Calculated properties

At the DFT (r2SCAN) level, the Fe5Si3(101) surface in I4/mcm, #140 shows an electron work function of 4.5 eV. At the DFT (r2SCAN) level, the AlNbMn2(210) surface in Fm-3m, #225 shows an electron work function of 4.0 eV. According to r2SCAN+rVV10, the (0001) surface of Cr2Mn in P-3m1 has an electron work function of 3.8 eV. At the DFT (r2SCAN) level, the AlCo3Mn2(041) surface in Cmmm, #65 shows an electron work function of 3.9 eV. At the DFT (r2SCAN) level, the Ni9Ti2Hf(10-11) surface in P6_3/mmc, #194 (non-spin-polarized) shows an electron work function of 4.6 eV. At the DFT (r2SCAN) level, the (010) surface of Ti2NbV in Imm2 shows an electron work function of 3.4 eV. According to DFT (r2SCAN), the Fe4LaLi2As4(001) surface in I4/mmm, #139 has an electron work function of 2.9 eV. At the DFT (r2SCAN) level, the Al12Mo(310) surface in Im-3, #204 shows an electron work function of 4.2 eV. At the DFT (r2SCAN) level, the InPt2Cs(111) surface in C2/c, #15 shows an electron work function of 2.6 eV. At the DFT (r2SCAN) level, the GaIr2OsMn4(112) surface in I4/mmm, #139 shows an electron work function of 4.4 eV. According to DFT (r2SCAN), the (131) surface of Ca5P3 in C2/m has an electron work function of 2.4 eV. According to DFT (r2SCAN), the Ti2BC(0001) surface in P-3m1, #164 has an electron work function of 4.7 eV. According to DFT (r2SCAN), the Zn3CuTi2(10-10) surface in P6_3/mmc, #194 has an electron work function of 4.0 eV. At the DFT (r2SCAN) level, the MnTiSi(112) surface in Pnma, #62 shows an electron work function of 4.3 eV. According to DFT (r2SCAN), the NiTh2C(111) surface in Cmcm, #63 (non-spin-polarized) has an electron work function of 2.9 eV. At the DFT-PBEsol level, the GaNi(210) surface in P2_13, #198 (non-spin-polarized) shows an electron work function of 4.7 eV.